According to r2SCAN+rVV10, a slab of hexagonal wurtzite ZnO(0001) in contact on both sides with the Mo-terminated surface of short-circuited MoN(0001) electrodes (8 cation planes thick, NiAs-type MoN strained to fit the film, single domain, at the interface that the polarization points away from) (remark: not checked against measurements; an interface reacted) has a N_contacts/A for O(film)–Mo(electrode) of 33.3 per nm², a shortest O(film)–Mo(electrode) distance of 2.10 Å, an average O(film)–Mo(electrode) bond length of 2.18 Å, a N_contacts/A for Zn(film)–Mo(electrode) of 18.5 per nm², a shortest Zn(film)–Mo(electrode) distance of 2.77 Å and an average Zn(film)–Mo(electrode) bond length of 3.02 Å.